Calculated properties

Crystal	Symmetry	System	Theory	Remark	Highest Γ-point phonon frequency [cm^-1]
tetragonal TaVSn2	I4mm	at 3 GPa	PET-OMAD-S (machine-learned potential)	without LO-TO splitting	243
VCu3	Fm-3m	-	HSE	without LO-TO splitting	263
trigonal HfPt2S2Se4	P3m1	-	rVV10	without LO-TO splitting	299
orthorhombic TiTa3Si2	Fmm2	+0.5% biaxial strain in the (001) plane	PET-OMat-S (machine-learned potential)	without LO-TO splitting	413
tetragonal FrScO2	I-42d	-	HSE	without LO-TO splitting	771
cubic Mn2CoAl	F-43m	+1.5% shear strain between [110] and [001]	CHGNet 0.3.0 (machine-learned potential)	without LO-TO splitting	305
hexagonal Sc2GeTe	P63/mmc	+3.6% uniaxial strain along [11-20]	MACE-MPA-0 (machine-learned potential)	without LO-TO splitting	243
monoclinic Na2MoO2Te2	C2/c	-	r²SCAN	without LO-TO splitting	908
orthorhombic Ti2MoAl5	Pmmm	-	MACE-MPA-0 (machine-learned potential)	without LO-TO splitting	331
triclinic Cs3RbAs4H4	P1	at 1 GPa	MACE-MPA-0+D3(BJ) (machine-learned potential)	without LO-TO splitting	1768
cubic NiZrF6	Fm-3m	+0.75% biaxial strain in the (001) plane	HSE	without LO-TO splitting	657
tetragonal AgCuSc2S4	I-42m	-	SevenNet-l3i5 (machine-learned potential)	without LO-TO splitting	295